First-principles data

| formula | space group | system | theory | result |
|---|---|---|---|---|
| CrI12Zr6 | R-3 | temperature: 900, bands: hse06, carriers: holes, doping: 19 | AMSET without the carriers' screening of phonons (r2SCAN's bands fitted to HSE06's, with spin-orbit coupling) | AMSET-calculated hole mobility μ_h at 900 K 0.0 cm²/(V s); μ_h (AMSET, 900 K, second-best axis) 0.0 cm²/(V s); polar optical phonon (POP) fraction of intrinsic hole scattering at 900 K 95 %; polar optical phonon scattering rate of holes in the pure crystal at 900 K 747.3 per ps; AMSET-calculated mobility at 900 K for a hole concentration of 10¹⁹ cm⁻³ 0.0 cm²/(V s); σ (p = 10¹⁹ cm⁻³, 900 K, AMSET) 0.00 S/cm |
| rutile O2Ti | P42/mnm | temperature: 900, bands: hse06, carriers: holes, doping: 19 | AMSET without the carriers' screening of phonons (r2SCAN's bands fitted to HSE06's, with spin-orbit coupling) | AMSET-calculated hole mobility μ_h at 900 K 2 cm²/(V s); μ_h (AMSET, 900 K, second-best axis) 2 cm²/(V s); polar optical phonon (POP) fraction of intrinsic hole scattering at 900 K 99 %; polar optical phonon scattering rate of holes in the pure crystal at 900 K 508.4 per ps; AMSET-calculated mobility at 900 K for a hole concentration of 10¹⁹ cm⁻³ 2 cm²/(V s); σ (p = 10¹⁹ cm⁻³, 900 K, AMSET) 3 S/cm |
| Ga3PTe3 | Cc | temperature: 900, bands: hse06, carriers: holes, doping: 19 | AMSET without the carriers' screening of phonons (r2SCAN's bands fitted to HSE06's, with spin-orbit coupling) | AMSET-calculated hole mobility μ_h at 900 K 24 cm²/(V s); μ_h (AMSET, 900 K, second-best axis) 10 cm²/(V s); polar optical phonon (POP) fraction of intrinsic hole scattering at 900 K 86 %; polar optical phonon scattering rate of holes in the pure crystal at 900 K 109.6 per ps; AMSET-calculated mobility at 900 K for a hole concentration of 10¹⁹ cm⁻³ 20 cm²/(V s); σ (p = 10¹⁹ cm⁻³, 900 K, AMSET) 32 S/cm |
| Ru2TiSi | Fm-3m | - | AMSET without the carriers' screening of phonons (r2SCAN's bands fitted to HSE06's, with spin-orbit coupling) | AMSET-calculated hole mobility μ_h at 900 K 106 cm²/(V s); (S²σ)_max for hole doping (AMSET, T = 900 K) 54.0 μW/(cm K²); p-type Seebeck coefficient S (10¹⁹ cm⁻³, 900 K, AMSET) 348 μV/K; maximum p-type thermoelectric figure of merit at 900 K (assumed κ_L) 1.58; μ_h (AMSET, 900 K, second-best axis) 106 cm²/(V s); polar optical phonon scattering rate of holes in the pure crystal at 900 K 52.3 per ps |
| cubic BaO3Sn | Pm-3m | - | AMSET without the carriers' screening of phonons (r2SCAN's bands fitted to HSE06's, with spin-orbit coupling) | AMSET-calculated hole mobility μ_h at 900 K 1 cm²/(V s); (S²σ)_max for hole doping (AMSET, T = 900 K) 6.1 μW/(cm K²); p-type Seebeck coefficient S (10¹⁹ cm⁻³, 900 K, AMSET) 646 μV/K; maximum p-type thermoelectric figure of merit at 900 K (assumed κ_L) 0.48; μ_h (AMSET, 900 K, second-best axis) 1 cm²/(V s); polar optical phonon scattering rate of holes in the pure crystal at 900 K 1187.6 per ps |
| InRh3S6 | I41/amd | temperature: 900, bands: hse06, carriers: holes, doping: 19 | AMSET without the carriers' screening of phonons (r2SCAN's bands fitted to HSE06's, with spin-orbit coupling) | AMSET-calculated hole mobility μ_h at 900 K 4 cm²/(V s); μ_h (AMSET, 900 K, second-best axis) 4 cm²/(V s); polar optical phonon (POP) fraction of intrinsic hole scattering at 900 K 94 %; polar optical phonon scattering rate of holes in the pure crystal at 900 K 82.0 per ps; AMSET-calculated mobility at 900 K for a hole concentration of 10¹⁹ cm⁻³ 3 cm²/(V s); σ (p = 10¹⁹ cm⁻³, 900 K, AMSET) 4 S/cm |
| In2S3 | I41/amd | temperature: 900, bands: hse06, carriers: holes, doping: 19 | AMSET without the carriers' screening of phonons (r2SCAN's bands fitted to HSE06's, with spin-orbit coupling) | AMSET-calculated hole mobility μ_h at 900 K 1 cm²/(V s); μ_h (AMSET, 900 K, second-best axis) 1 cm²/(V s); polar optical phonon (POP) fraction of intrinsic hole scattering at 900 K 94 %; polar optical phonon scattering rate of holes in the pure crystal at 900 K 541.0 per ps; AMSET-calculated mobility at 900 K for a hole concentration of 10¹⁹ cm⁻³ 1 cm²/(V s); σ (p = 10¹⁹ cm⁻³, 900 K, AMSET) 1 S/cm |
| FeGeW | F-43m | temperature: 900, bands: hse06, carriers: holes, doping: 19 | AMSET without the carriers' screening of phonons (r2SCAN's bands fitted to HSE06's, with spin-orbit coupling) | AMSET-calculated hole mobility μ_h at 900 K 25 cm²/(V s); μ_h (AMSET, 900 K, second-best axis) 25 cm²/(V s); polar optical phonon (POP) fraction of intrinsic hole scattering at 900 K 92 %; polar optical phonon scattering rate of holes in the pure crystal at 900 K 71.8 per ps; AMSET-calculated mobility at 900 K for a hole concentration of 10¹⁹ cm⁻³ 24 cm²/(V s); σ (p = 10¹⁹ cm⁻³, 900 K, AMSET) 40 S/cm |